Simulation summary

According to ωB97X-D3(BJ), the transition state of the gas-phase protolysis PtCl2(CO)2 + H2O2 → Pt(OOH)Cl(CO)2 + HCl (singlet path) has a length of the Pt-Cl bond being cleaved of 3.02 Å, an order of the breaking platinum-chlorine bond from Mayer analysis of 0.26, a length of the H-O bond being cleaved of 1.01 Å, an order of the breaking hydrogen-oxygen bond from Mayer analysis of 0.84, a forming Pt–O bond length of 2.11 Å and a Mayer bond order of the incipient Pt···O bond of 0.44.